Calculated properties

At the derived from a search for surface states (r2SCAN) level, Ca4CdO5 [I4/m, tetragonal] (remark: may differ on a face or cut of like energy) shows a surface-to-bulk band gap ratio (semilocal DFT) of 93 %. At the HSEsol level, BaCa2HfO6Rb2 [C2/m, monoclinic] shows a theoretical direct band gap of 4.55 eV, a density of 5.84 g cm⁻³ and an E_compound − E_competing phases of 66 meV atom⁻¹. As measured, CO3Zn (hexagonal, R-3c) has a density of 4.4 g/cm³ (293 K). At the r²SCAN level, CO3Zn [P3_121, trigonal] shows a density of 3.67 g cm⁻³, an E_compound − E_competing phases of 39 meV atom⁻¹ and a cohesive energy E_c of 5.06 eV per atom. At the r²SCAN level, Ru3Th [P6_3/mmc, hexagonal] shows a density of 12.96 g cm⁻³, an E_compound − E_competing phases of 304 meV atom⁻¹, a cohesive energy E_c of 6.17 eV per atom and a DOS at E_F of 1.17 per eV per atom. According to r²SCAN, the AlCa2Pd7 (115) surface [P4/mmm, tetragonal] has a specific surface energy of 1.23 J/m². According to r²SCAN, the (103) surface of Pb15RhS32 [I4] has a specific surface energy of 0.33 J/m². At the DD-RSH-CAM level, AlGeN3Sr [Cc, monoclinic] shows a theoretical E_g (DD-RSH-CAM) of 4.90 eV. According to r²SCAN, Ge2Hf3N4Nb2 [P-6m2, hexagonal] has a ΔE_f of -1.26 eV per atom. According to r²SCAN, Ba3Tb2O4(O2)2 [Cmce] has a volume per atom of 16.9 Å³ per atom. According to r²SCAN, the PdSnTh (100) surface [F-43m, cubic] has a specific surface energy of 1.21 J/m². According to r2SCANh, AlKLa2Se5 [I4/mcm, tetragonal] has a volume per atom of 27.6 Å³ per atom. At the r²SCAN level, the (0001) surface of Ti9Mo6N14 [P63/mcm] shows a WF of 5.03 eV. At the r²SCAN level, Ba5Ge4Li10O20Si [I-4, tetragonal] shows a magnetic moment of 0.00 μB per atom. According to r2SCAN+D4, H4O12Rh5S4Se4Y8 [P2/m, monoclinic] (remark: the magnetic order is undecided) has a maximum local moment m_max of 0.30 μB, a magnetisation μ_0M of 0.02 T, an abs(P(E_F)) of 4 % and a min(E_non-FM) − E_FM of 0.0 meV per magnetic atom. According to HSE06, clinopyroxene GeMnO3 has a ΔE_f of -1.85 eV per atom. At the r2SCAN+U+rVV10 level, CaMg7Ni2O10 [C2/m, monoclinic] shows a modulus of elasticity in shear of 123 GPa and a Young's modulus of elasticity of 297 GPa.